First-principles data

Calculations on the O$_{\mathrm{N}}$ defect in Al$_{7}$InN$_{8}$ [Cm] (an ordered alloy, on the 4b site with 3 Al + 1 In neighbours at a mean 1.92 Å) with r2SCAN with HSE06 band edges (remark: a further charge may be stable; this method missed its lab check) yield a most positive stable charge state of 1 e and a lowest stable charge state q of 0.00 e.